PbNb3S6 in P63/mcm by r²SCAN -> energy of formation -1.2 eV per atom
copper iron iodide (Cu2FeI4) in I-42m, No. 121 by r2SCAN+U -> energy of formation -0.3 eV per atom